NaNdO2 (I41/amd): calculated and measured properties

Lattice constant c: calculated: GGA-PBE 10.89 Å; GGA-PBEsol 10.68 Å | experiment: 10.862 Å (tetragonal α-LiFeO2 structure)
Lattice constant a: calculated: GGA-PBE 4.769 Å; GGA-PBEsol 4.693 Å | experiment: 4.741 Å (tetragonal α-LiFeO2 structure)